r2SCAN predicts that Ca<sub>2</sub>MgAg<sub>4</sub>Zn<sub>3</sub> (#115) has a compression modulus of 60 GPa.
PET-OMat-S (machine-learned potential) gives Na<sub>2</sub>H<sub>2</sub>Te (#15) a compression modulus of 18 GPa.
PBEsol gives VRh<sub>2</sub> (#139) a compression modulus of 262 GPa.
LDA gives BaMnAl<sub>6</sub> (#123) a compression modulus of 70 GPa.
PET-MAD-S 1.6 (machine-learned potential) gives In<sub>2</sub>AlP<sub>2</sub>As (#8) a compression modulus of 66 GPa.
PBEsol predicts that FeNi<sub>3</sub>S<sub>4</sub> (#215) has a compression modulus of 54 GPa.
WC predicts that Li4SnS4 (I-42m) has a compression modulus of 19 GPa.
PBEsol gives YTaN<sub>2</sub>O (#14) a compression modulus of 210 GPa.
PET-MAD-S 1.6 (machine-learned potential) predicts that Hf<sub>4</sub>AlC<sub>2</sub>Se (#187) has a compression modulus of 140 GPa.
PBEsol gives TiNi<sub>2</sub>Au (#123) a compression modulus of 200 GPa.
SevenNet-l3i5 (machine-learned potential) gives CrIr<sub>4</sub> (#87) a compression modulus of 335 GPa.
PBEsol predicts that Ir<sub>8</sub>Pt (#139) has a compression modulus of 374 GPa.